DFT results

gaseous AsI2, name: arsenic diiodide
functional: CCSD(T)//ωB97X-D3(BJ)
remark: not checked against measurements; probably a little low, as the bonds to iodine come out too short
vertical electron affinity: 1.92 eV

amorphous Si3N4 with 4.3 NH2 and 4.3 NH per nm², reaction N-H* + HfCl4 → N-HfCl3* + HCl at a full inhibitor layer of butanoic acid (bound by nPrCOOH + NH2* → C4H7O2* + NH3; 4.3 per nm²), 1.16 nm² cell, gas at 10 Pa
functional: transition-state theory on optB88-vdW//r2SCAN+rVV10
remark: not checked against measurements; from a constrained structure, not a true saddle; its edge-sharing tetrahedra may be unusually reactive; one patch of a glass that a learned potential made; the slab has a lower form; the true top may be higher; with estimated vibrations
Arrhenius activation energy of the reaction from the adsorbed state (250 °C): 1.42 eV
log10 of the rate constant of the reaction from the adsorbed state in s⁻¹ (250 °C): -0.6
log10 of the reaction probability per collision (250 °C): -8.2